First-principles data

## monazite-type CaSeO4 [P21/c]
r²SCAN results
volume: 13.1 Å³/atom

## Cs2 Se1 [No. 225]
r²SCAN results
volume: 50.2 Å³/atom

## C2 Cr2 Mn5 Ti10 [No. 139]
r²SCAN results
volume: 13.6 Å³/atom

## La3ZrN4 [P-1]
r²SCAN results
volume: 16.9 Å³/atom